| Crystal | Case | Functional | Remark | Result |
|---|---|---|---|---|
| breaking of the Ga-As bond in a cluster model of GaAs, Ga(OH)2(H2O)-AsH2, on reaction with OH⁻ in the aqueous phase | hydrolysis reaction, 6 additional explicit waters, etchant concentration 1 mol/L | ωB97M-V/SMD//B3LYP-D4 | this method missed its lab check; includes the metal's uptake of water; the metal may hold too few waters | electronic energy of the entrance-channel complex relative to the separated-reactant asymptote -134.2 kJ/mol; electronic energy of the intermediate relative to the separated reactants (with the bond broken and no new group other than water on the metal) -45.1 kJ/mol; electronic energy ΔE of the second TS (transfer of H) measured from the separated reactants -35.2 kJ/mol; relative electronic energy of the product complex (separated reactants set to zero) -111.6 kJ/mol |
| the aqueous cleavage of the Si-O bond of Si(OH)3-OSiH3 (a cluster model of SiO2) by water | 4 further explicit waters, in pure water, associative path | ωB97M-V/SMD//B3LYP-D4 | this method missed its lab check | electronic energy of the entrance-channel complex relative to the separated-reactant asymptote -56.2 kJ/mol; electronic energy of the first transition structure (Si–O formation accompanied by 2 H transfers) measured from the reactants at infinite separation 18.4 kJ/mol; electronic energy of formation of the first intermediate (adduct) from the isolated reactants 5.6 kJ/mol; electronic energy ΔE of the second TS (transfer of H) measured from the separated reactants 12.4 kJ/mol; electronic energy ΔE of intermediate 2 (adduct) referenced to the free reactants 5.0 kJ/mol; relative electronic energy of TS3 (Si-O scission, separated reactants set to zero) 5.7 kJ/mol |
| aqueous-phase acidic hydrolysis of the silicon–nitrogen bond by H3O⁺ in silicon nitride modeled as the Si(NH2)2F-NHSiH3 cluster | microsolvated by 3 extra waters, 1 mol/L etchant, associative route | ωB97M-V/SMD//B3LYP-D4 | this method missed its lab check | electronic energy of the entrance-channel complex relative to the separated-reactant asymptote -65.7 kJ/mol; electronic energy of the Si–O bond-forming first transition state with respect to the separated reactants -59.3 kJ/mol; electronic energy of formation of the first intermediate (adduct) from the isolated reactants -90.3 kJ/mol; electronic energy ΔE of the second TS (transfer of H) measured from the separated reactants -82.0 kJ/mol; electronic energy ΔE of intermediate 2 (adduct) referenced to the free reactants -98.1 kJ/mol; TS3 electronic energy relative to the sum of the isolated reactant energies (2-fold H transfer) -97.5 kJ/mol |
| aq. H2O2 oxidation of GeF3-SnH3 (Ge-Sn bond, GeSn cluster model) | microsolvated by 3 additional H2O, c(etchant) = 1 mol/L, oxidation in multiple steps | ωB97M-V/SMD//B3LYP-D4 | this method missed its lab check | electronic energy of the entrance-channel complex relative to the separated-reactant asymptote -27.1 kJ/mol; electronic energy of the first intermediate relative to the separated reactants (with the bond whole) -30.3 kJ/mol; electronic energy of the second transition state relative to the separated reactants (Ge-O forms and Sn-O breaks) -20.3 kJ/mol; electronic energy ΔE of intermediate 2 (adduct) referenced to the free reactants -28.6 kJ/mol; electronic energy of the third transition state relative to the separated reactants (Sn-O forms, Ge-Sn breaks and Ge-O breaks) 8.9 kJ/mol; electronic energy of the third intermediate relative to the separated reactants (with the bond broken and nothing in its place) -37.1 kJ/mol |